Computed values

Crystal	Space group	Case	Theory	Result
Ca₃S₂Te	P3̄m1	-	PET-OMAD-S+D3(BJ) (machine-learned potential)	lowest zone-center optical phonon frequency (negative if imaginary) 103.4 1/cm
BaAgAu₂Zn	I4̄m2	-	WC	electronic density of states near the Fermi level (within about 0.2 eV) 0.438 states/eV per atom
YLuH₄S₄Cl₂	Pm	-	DFT-r2SCAN	electron band mass 0.76 m0
BiTeF	P3m1	+1.6% uniaxial strain along [11-20]	rVV10	average volume per atom 25.8 Å³/atom
SnGeO4	Cmmm	-	DFT-r2SCAN	longest Ge–neighbour distance in the first coordination sphere 1.941 Å
Bi₂ScInO	P4/mmm	-	MACE-MPA-0 (machine-learned potential)	elastic constant C11 35.59 GPa; elastic constant C12 28.89 GPa; elastic constant C13 40.45 GPa; elastic constant C33 127.5 GPa; elastic constant C44 -10.27 GPa
MgCd₂WO₆	R3	pressurized to 5 GPa	DFT-r2SCAN	lowest zone-center optical phonon frequency (negative if imaginary) 14.55 1/cm; direction-averaged optical dielectric constant 4.953; zero-frequency electronic refractive index (directional average) 2.225; optical anisotropy Δn (ne − no) -0.026
Sc9Ni2Pd	Immm	-	DFT-PBEsol	formation energy per atom -0.30 eV per atom